formula; space group; functional; result
MnCr2TiSe6; R3; hybrid DFT (HSE06); theoretical direct band gap 0.84 eV
V3ZnC; Cmcm; DFT (r2SCAN); "average QTAIM atomic volume of V 10.8 Å³; average QTAIM atomic volume of Zn 16.4 Å³; average QTAIM atomic volume of C 10.8 Å³"
Sr2AlSn3; Cm, No. 8; DFT (r2SCAN); "distance between the nearest aluminum and tin atoms 2.80 Å; distance between the nearest strontium and tin atoms 3.41 Å"
MgNiZn; I4mm; DFT (r2SCAN); "real permittivity ε′ at 633 nm -0.54; imaginary part of the relative permittivity at 633 nm 12"